the reaction Rh(cod)(Cp)* → Rh(cyclo[CCH2CH2CHCHCH2CH2CH])(Cp)* + H* on Rh(211) precovered with 7.9 NH per nm² (1.78 nm² cell, cod: 1,5-cyclooctadiene) was studied in r²SCAN+rVV10//rev-vdW-DF2 (remark: the same calculation in rev-vdW-DF2 missed its lab check on clean surfaces' barriers; the slab's lower magnetic state isn't used; it binds differently on the clean surface), where its transition-state destabilisation relative to the clean surface, both energies referenced to the gas (positive = less stable) equals 3.46 eV.